Calculated properties

Formula	Symmetry	Method	Result
Zr$_2$RhPt$_5$	Pbam	r²SCAN	volume-normalized absorption cross section of a small nanosphere in water (400–700 nm) 6.9 μm²/μm³; volume-normalized absorption cross section of a small nanosphere in water (700–1350 nm) 2.5 μm²/μm³
TaWTe$_4$	Pmn2$_1$	HSE06	calculated fundamental gap including spin–orbit effects 0.00 eV
Ba$_2$Ag$_3$Zn$_4$Ga	P-4m2	r²SCAN	closest Ag–Zn contact distance 2.65 Å; closest Zn–Ga contact distance 2.65 Å; closest Ba–Ag contact distance 3.52 Å
Y$_2$PtAl$_6$	P-3m1	r²SCAN	heat of formation -0.65 eV per atom
CrNiRuRh	Pmmm	r²SCAN	bulk modulus K 196 GPa
RbAsO$_2$	Pbcm	HSE06	calculated E$_g$ (direct) 5.18 eV; calculated fundamental gap including spin–orbit effects 5.18 eV
C$_6$H$_9$BrN$_2$O$_6$P$_2$	P-1	HSE06	calculated E$_g$ (direct) 3.75 eV; calculated fundamental gap including spin–orbit effects 3.70 eV
Fe$_6$O$_7$F$_5$	P1	r2SCAN+U	fully spin-polarised energy range at the top of the valence band 0.10 eV; absolute difference between majority- and minority-spin CBM energies 1.35 eV